Computed values

1. Au2V3 (I4/mmm, no. 139): r²SCAN electronic density of states near the Fermi level (within about 0.4 eV) 0.752 states/eV per atom
2. V3Ti5C4 (Cm, no. 8), neutral missing carbon atom (Va_{C}) (site 4 of 4), supercell of 36 atoms: r²SCAN electronic density of states near the Fermi level (within about 0.4 eV) 0.741 states/eV per atom
3. Cr3Hf2Si (P6_3/mmc, no. 194): GGA-PBEsol electronic density of states near the Fermi level (within about 0.4 eV) 0.892 states/eV per atom
4. Ti2Mo6CN3 (C2), P substituting for N (next to 6 Mo), 1 in 9: GGA-PBEsol electronic density of states near the Fermi level (within about 0.4 eV) 0.513 states/eV per atom
5. NiPt6Mg5 (Immm, no. 71), neutral nickel on the magnesium site (Ni_{Mg}) (site 1 of 3), supercell of 36 atoms: r²SCAN (remark: doubtful: the cells may be in different spin or electronic states, so their differences needn't come from the stated change) electronic density of states near the Fermi level (within about 0.4 eV) 0.440 states/eV per atom
6. SrCaPd4In2 (P-6m2), neutral Sr vacancy, 32-atom cell: GGA-PBEsol electronic density of states near the Fermi level (within about 0.4 eV) 0.453 states/eV per atom
7. Al3Ni5 (Cmmm, no. 65), platinum at the nickel position (Pt_{Ni}) (next to 6 Al and 7 Ni), 1 out of 20: r²SCAN electronic density of states near the Fermi level (within about 0.4 eV) 0.433 states/eV per atom
8. NiPtCo4Fe6 (P4mm, no. 99): r²SCAN-L electronic density of states near the Fermi level (within about 0.4 eV) 0.794 states/eV per atom, spin polarization ratio near the Fermi energy -65.54 %, largest on-site spin moment 3.040 μ_B
9. Sn2Ni5Pt (I4/mmm, no. 139): GGA-PBEsol electronic density of states near the Fermi level (within about 0.4 eV) 0.743 states/eV per atom
10. Sc2Se (P-3m1), P substituting for Se, 1 in 9: GGA-PBEsol electronic density of states near the Fermi level (within about 0.4 eV) 1.108 states/eV per atom
11. Al2Cu5Ni (Fddd, no. 70): r²SCAN+SOC electronic density of states near the Fermi level (within about 0.4 eV) 0.360 states/eV per atom
12. VMo2TaS8 (Imm2), neutral Ta-on-Mo antisite, 24-atom cell: r²SCAN+rVV10 electronic density of states near the Fermi level (within about 0.4 eV) 0.259 states/eV per atom, spin polarization ratio near the Fermi energy -17.46 %, total spin moment per cell 3.867 μ_B, largest on-site spin moment 1.251 μ_B
13. AlCoMo3Nb3 (R3, no. 146), iron at the cobalt position (Fe_{Co}), 1 out of 4: GGA-PBEsol electronic density of states near the Fermi level (within about 0.4 eV) 1.026 states/eV per atom, spin polarization ratio near the Fermi energy 5.32 %, total spin moment per cell 6.479 μ_B, largest on-site spin moment 1.523 μ_B
14. W2TiMoTe8 (Pmm2): r²SCAN electronic density of states near the Fermi level (within about 0.4 eV) 0.413 states/eV per atom
15. Sc4Mg5Ca (P4/mmm, no. 123): DFT-LDA electronic density of states near the Fermi level (within about 0.4 eV) 1.101 states/eV per atom
16. Zn2Au2Mg3 (Cmmm, no. 65): r²SCAN (remark: doubtful) electronic density of states near the Fermi level (within about 0.4 eV) 0.253 states/eV per atom
17. CuAu3La2 (Pmm2, no. 25): r²SCAN+SOC electronic density of states near the Fermi level (within about 0.4 eV) 0.658 states/eV per atom
18. Ga9ZrSc2 (P4/mmm, no. 123), neutral zirconium on the scandium site (Zr_{Sc}), supercell of 24 atoms: HSE (remark: doubtful) electronic density of states near the Fermi level (within about 0.4 eV) 0.339 states/eV per atom
19. C14 Laves phase Co2Ta, zinc at the cobalt position (Zn_{Co}) (site 1 of 2), 1 out of 24: r²SCAN electronic density of states near the Fermi level (within about 0.4 eV) 1.192 states/eV per atom, spin polarization ratio near the Fermi energy -13.89 %, total spin moment per cell 36.93 μ_B, largest on-site spin moment 1.676 μ_B
20. Mo2W5C7 (P-6m2, no. 187), zirconium at the tungsten position (Zr_{W}) (site 1 of 3), 20% Zr substitution: GGA-PBEsol electronic density of states near the Fermi level (within about 0.4 eV) 0.313 states/eV per atom
21. Nb2Mo3S7Se3 (Cm), neutral S-on-Mo antisite (next to 4 S and 2 Se), 45-atom cell: HSE06+D3(BJ) electronic density of states near the Fermi level (within about 0.4 eV) 0.250 states/eV per atom
22. In9Ag3Ni2Pd (P3m1, no. 156), magnesium at the silver position (Mg_{Ag}) (site 3 of 3), 1 out of 9: HSE electronic density of states near the Fermi level (within about 0.4 eV) 0.251 states/eV per atom
23. tungsten digermanide (WGe2) (I4/mmm, no. 139), rhenium at the tungsten position (Re_{W}), 1 out of 9: DFT-LDA electronic density of states near the Fermi level (within about 0.4 eV) 0.265 states/eV per atom
24. Pd9HfMg2 (P4/mmm, no. 123), neutral palladium on the magnesium site (Pd_{Mg}), supercell of 48 atoms: GGA-PBEsol electronic density of states near the Fermi level (within about 0.4 eV) 0.796 states/eV per atom